Computed values

Calculations on a free-standing (001) film of 6 cation layers cut from polar orthorhombic (Pca21) HfO2 (polar axis c, 1×2 cell, with 1 × (F⁻ added on the positive face and O replaced by F on the negative face) per 52 Å² cell) with one-shot HSE06 on r2SCAN+rVV10 orbitals and geometries (remark: not checked against measurements; includes the effect of the field from its faces' net charge; rough, as the bare film leaves this phase) yield an energy change from the bare film (per pair of charges put on the faces, taking up HF and giving off H2O, negative if favorable) of 0.341 eV.